Computed values

BaZrO3 (perovskite), (001) film at +3% biaxial strain, space group Ima2, pseudocubic axes a ≤ b, single domain at 0 K and fixed strain by LDA (remark: not checked against measurements; functionals disagree on how polar it is; the cell is polar, so this may be a frozen ferroelectric's response; its symmetry isn't settled) -> relative permittivity normal to the film between −1 and +1 MV/cm 36.9, induced out-of-plane polarisation at a field of 1 MV/cm 3.18 μC/cm2, stored energy density U (E = 1 MV/cm, out of plane) 1.59 J/cm³
a-SiC:H with 42 at.% H (modeled as Si40C44H60), reaction Si-Si + H2O → Si-OH + H-Si of one molecule with one Si-Si bond, at one 2.49 Å bond picked for a low product, with the attacked Si bonded to 1 H, 2 C and 1 Si, and the leaving Si to 3 C and 1 Si at angles of 98°, 107° and 135° to the bond by PBE0-D3(BJ) on r2SCAN+rVV10 geometries (remark: not checked against measurements; the glass is a bond-switching model) -> insertion energy of the intact molecule from the gas phase to a site beside the bond in the empty glass -0.21 eV
an isolated pair of neutral P and Se atoms, lowest electronic state found by scalar-relativistic r2SCAN -> energy separation of the two lowest-lying electronic configurations found at an internuclear distance of 0.25 Å 0.40 eV, energy separation of the two lowest-lying electronic configurations found at an internuclear distance of 0.3 Å 0.05 eV, energy separation of the two lowest-lying electronic configurations found at an internuclear distance of 0.35 Å 0.51 eV, energy separation of the two lowest-lying electronic configurations found at an internuclear distance of 0.4 Å 0.63 eV, energy separation of the two lowest-lying electronic configurations found at an internuclear distance of 0.45 Å 0.60 eV, energy separation of the two lowest-lying electronic configurations found at an internuclear distance of 0.5 Å 0.58 eV
Al occupying Si sites at the coincidence-lattice interface of tetragonal WSi2(110) against Ti-terminated TiN(111), lowest-energy site, one solute atom per 0.71 nm², 4:9 surface unit cell match, twist angle 0.2°, TiN strain 1.2% and 0.4% by r2SCAN (remark: an idealized interface, with no sites tried inside the TiN) -> d_min(Al-Si) at the Al solute 2.58 Å, d_min(Al-W) at the Al solute 2.64 Å, d_min(Al-Ti) at the Al solute 2.75 Å, d_min(Al-N) at the Al solute 3.51 Å, Bader charge of the aluminum solute 1.58 e, Hirshfeld spin moment of the Al solute 0.00 μB
gaseous Rh(hfac)(CO), name: carbonyl(hexafluoroacetylacetonato)rhodium by PBE0-D3(BJ)//ωB97X-D3(BJ) -> singlet-to-triplet electronic energy change 0.35 eV
bcc molybdenum, vacancy-mediated Ge diffusion on the Mo sublattice, path: the lowest for long-range travel by PBEsol (remark: this method missed its lab check) -> minimum eigenvalue of ΔP_ij = P_ij(saddle) − ⟨P_ij(ground state)⟩, averaged over orientations, P being the elastic dipole tensor (positive for expansion) -4.7 eV, ΔP_2 (ΔP_1 ≤ ΔP_2 ≤ ΔP_3), principal values of the saddle-point elastic dipole minus the orientation-averaged ground-state dipole, positive = expansive 0.8 eV, maximum eigenvalue of the elastic dipole difference P_saddle − ⟨P_gs⟩, with ⟨ ⟩ the average over orientations (positive = expansive) 2.7 eV
hexagonal La2O3 in P-3m1, Ni on La's site, in its lowest form at each charge by HSE06 (remark: the supercell may bias an open shell's anisotropy; not checked against measurements) -> ΔE_f (q = -1, E_F = E_VBM) at a hydrostatic volume change ΔV/V_0 = -1.5% -28 meV, ΔE_f (q = -1, E_F = E_VBM) at a hydrostatic volume change ΔV/V_0 = +1.5% 6 meV, formation enthalpy change of the defect in charge state -1 with -2% equibiaxial strain in the (001) plane, Fermi energy at the valence-band edge -316 meV, formation enthalpy change of the defect in charge state -1 with +2% equibiaxial strain in the (001) plane, Fermi energy at the valence-band edge 88 meV, strain-induced shift in formation energy for the lowest-energy defect orientation, uniaxial stress along [100], -1% strain, q = -1, E_F = E_VBM -75 meV, strain-induced shift in formation energy for the lowest-energy defect orientation, uniaxial stress along [100], +1% strain, q = -1, E_F = E_VBM -20 meV
one Pd atom on free-standing monolayer 1H-MoS2 with O in place of one S of the upper face by HSE06+rVV10 on r2SCAN+rVV10 geometries (remark: not checked against measurements; the top is a crossing of two electronic states) -> energy barrier for penetration through the sheet from above, measured from the landing site 4.83 eV, through-layer migration barrier for an atom landing on the lower face, relative to its landing site 5.04 eV
hydroxylated m-ZrO2(-111) surface (4.5 bridging OH/nm²), reaction O-H* + MoO2Cl2 → O-MoOCl2(OH)*, 1.33 nm² slab cell, gas phase at 10 Pa by transition-state theory on HSE06-D3(BJ)//r2SCAN+rVV10 (remark: r2SCAN+rVV10 missed its lab check on sticking probabilities; includes a rearrangement of the surface; with estimated vibrations) -> log10 of the first-order rate constant for reaction of the adsorbed species, in s⁻¹, at 250 °C 0.9
SiO2(101) surface (α-cristobalite) bearing 4.9 OH/nm² as single silanols, reaction O-AlMe(OiPr)* + H2O → O-Al(OH)(OiPr)* + CH4 (co-reactant's ligand exchange; following O-H* + AlMe2(OiPr) → O-AlMe(OiPr)* + CH4; the grafted Al is bonded to one O and one OH of the surface), A = 1.63 nm² per surface cell by HSE06-D3(BJ)//r2SCAN+rVV10 (remark: r2SCAN+rVV10 missed its lab check on barriers; a lower path may exist) -> transition-state energy relative to the adsorbed state 1.31 eV, E_TS − E(separated reactants) 0.42 eV, ΔE‡_rev (adsorbed products) 1.96 eV
CoCl2/H2 thermal ALD process for Co on Co(0001), doses: 10 Pa for 2 s then 100 Pa for 10 s, with 5 s purges by a mean-field microkinetic model on optB88-vdW//rev-vdW-DF2 (worse than guessing on published processes) (remark: this model missed its lab check; growth may be false or begin too cold, as the functionals may put it too far downhill; unlimited, CVD-like growth from an endless supply of gas) -> net Co growth per cycle at 400 °C 2.6 atoms/nm²
nonpolar orthorhombic Pbcn polymorph of HfO2 at an Ni cation fraction of 6.25% and a compensating O-vacancy site fraction of 3.12%, σ = 0, single SQS configuration, Hf30Ni2O62 by HSE06 on r2SCAN+rVV10 geometries (remark: not checked against measurements) -> calculated E_g (counting any defect levels) 4.36 eV
breakup of the free diatomic anion PS⁻ into P⁻ and a neutral sulfur atom by ωB97M-V//ωB97X-D3(BJ) (remark: not checked against measurements) -> reaction energy for dissociation at 0 K 5.31 eV
bare C54 TiSi2(001) surface, reaction Ru(acac)2(CO)2 → Ru(acac)(CO)2* + acac* (with further changes of bonds; Ru(acac)2(CO)2 = bis(acetylacetonato)dicarbonylruthenium), A = 1.57 nm² per cell by rev-vdW-DF2//r2SCAN+rVV10 (remark: r2SCAN+rVV10 missed its lab check on barriers; a higher saddle may lie on the way; crowded by its periodic images; its electronic state is in doubt; other bonds change too; the slab has a lower form) -> energy of the transition state with respect to the separated reactants -3.10 eV
Al(C3H3O4)(H2O)4²⁺ (aq), octahedral, singlet, ligand bound by 2 carboxyl O, protonated at carboxyl O; ligand, in any protonation state: malonate by B3LYP-D4/C-PCM with no outer waters -> shortest distance from Al to a coordinated carboxyl O atom 1.822 Å, length of the longest aluminum–carboxyl oxygen bond 1.912 Å, shortest Al–O(water) distance 1.910 Å, longest Al–O(aqua) distance 1.924 Å
Ge (Fd-3m) with Tl on 3.12% of the Ge sites (1.4×10²¹ cm⁻³), periodic array of neutral dopants, at the undoped r2SCAN lattice by r2SCAN -> average linear lattice strain if the cell were allowed to relax 0.588 %, relative change in lattice parameter per unit dopant concentration 4.30 Å3